Simulation summary

r2SCAN run on In2GaN2As [P3m1] finished: a = 3.681 Å, c = 9.080 Å, density ρ = 6.271 g/cc, mean nearest-neighbour (NN) spacing = 2.133 Å, shortest bond length from In to its first coordination sphere = 2.168 Å, longest In bond length in the first coordination shell = 2.224 Å
r2SCAN run on C1 Ge1 Hf1 Zr1 [P-6m2] finished: a = 3.318 Å, c = 13.59 Å, density ρ = 9.085 g/cc, mean nearest-neighbour (NN) spacing = 2.432 Å
r2SCAN run on Ti3Zn2Ga [P4/mmm], -0.75% biaxial strain in the (001) plane finished: a = 2.792 Å, c = 11.67 Å, density ρ = 6.280 g/cc, mean nearest-neighbour (NN) spacing = 2.767 Å, shortest bond length from Ti to its first coordination sphere = 2.764 Å, longest Ti bond length in the first coordination shell = 2.792 Å
r2SCAN run on Ga1 In3 S3 Te1 [Pm] finished: a = 4.898 Å, unit-cell edge length b = 4.003 Å, c = 10.68 Å, density ρ = 5.058 g/cc, mean nearest-neighbour (NN) spacing = 2.514 Å, angle β between the conventional lattice vectors a and c = 90.80 deg
r2SCAN run on GaAl3N3P [Amm2], at 3 GPa finished: a = 3.273 Å, unit-cell edge length b = 6.662 Å, c = 9.172 Å, density ρ = 3.714 g/cc, mean nearest-neighbour (NN) spacing = 1.972 Å, shortest bond length from Al to its first coordination sphere = 1.925 Å
PBEsol run on NaLiBe2Sb2 [P-3m1] finished: a = 4.129 Å, c = 7.886 Å, density ρ = 4.158 g/cc, mean nearest-neighbour (NN) spacing = 2.628 Å, shortest bond length from Be to its first coordination sphere = 2.478 Å, longest Be bond length in the first coordination shell = 2.788 Å
r2SCAN run on Ca1 Ga1 Rh2 Si1 [I4mm], at 15 GPa finished: a = 4.027 Å, c = 9.676 Å, density ρ = 7.275 g/cc, mean nearest-neighbour (NN) spacing = 2.469 Å, shortest bond length from Rh to its first coordination sphere = 2.290 Å, longest Rh bond length in the first coordination shell = 2.417 Å
HSE06 run on Ba2 O5 Sc2 [P4/mmm], at 3 GPa finished: a = 4.105 Å, c = 8.133 Å, density ρ = 5.386 g/cc, mean nearest-neighbour (NN) spacing = 2.199 Å, shortest bond length from Ba to its first coordination sphere = 2.722 Å, longest Ba bond length in the first coordination shell = 3.067 Å
r2SCAN run on Hf2 Pt9 Ti1 [P-3m1], -1.5% biaxial strain in the (0001) plane finished: a = 5.546 Å, c = 6.963 Å, density ρ = 19.35 g/cc, mean nearest-neighbour (NN) spacing = 2.763 Å, shortest bond length from Hf to its first coordination sphere = 2.773 Å, longest Hf bond length in the first coordination shell = 2.833 Å
r2SCAN run on rocksalt strontia [Fm-3m], -0.8% uniaxial strain along [111] finished: a = 5.153 Å, density ρ = 5.030 g/cc, mean nearest-neighbour (NN) spacing = 2.577 Å, shortest bond length from O to its first coordination sphere = 2.577 Å, longest O bond length in the first coordination shell = 2.577 Å, mean transverse normal strain = 0.206 %; vs measured: unstrained SrO (rock salt, Fm-3m): a = 5.15 Å; unstrained SrO (rock-salt, Fm-3m): density = 5.1 g/cm³
r2SCAN run on Al2In2N2PAs [Pmm2] finished: a = 3.826 Å, unit-cell edge length b = 7.097 Å, c = 5.233 Å, density ρ = 4.880 g/cc, mean nearest-neighbour (NN) spacing = 2.143 Å, shortest bond length from Al to its first coordination sphere = 1.977 Å
r2SCAN run on Cd1 Li2 S4 Sn1 [I-42m], -1.5% biaxial strain in the (001) plane finished: a = 5.578 Å, c = 11.54 Å, density ρ = 3.451 g/cc, mean nearest-neighbour (NN) spacing = 2.424 Å, shortest bond length from Li to its first coordination sphere = 2.418 Å, longest Li bond length in the first coordination shell = 2.418 Å
r2SCAN run on Al1 As1 S1 Zn1 [R3m], -3.6% biaxial strain in the (0001) plane finished: a = 3.789 Å, c = 19.45 Å, density ρ = 4.108 g/cc, mean nearest-neighbour (NN) spacing = 2.330 Å, shortest bond length from S to its first coordination sphere = 2.299 Å, longest S bond length in the first coordination shell = 2.360 Å
PBEsol run on Au1 In4 Pd2 [C2/m] (remark: doubtful: the k-mesh, or the interpolation on it, may be too coarse) finished: a = 7.271 Å, unit-cell edge length b = 4.278 Å
r2SCAN run on O1 Sc1 Zr3 [Pm-3m] finished: a = 4.550 Å, density ρ = 5.899 g/cc, mean nearest-neighbour (NN) spacing = 2.464 Å
r2SCAN run on CsRbAuF6 [Cm], +2% biaxial strain in the (010) plane finished: a = 11.16 Å, unit-cell edge length b = 5.954 Å, density ρ = 5.273 g/cc, mean nearest-neighbour (NN) spacing = 2.228 Å, strain perpendicular to the (010) plane = -1.311 %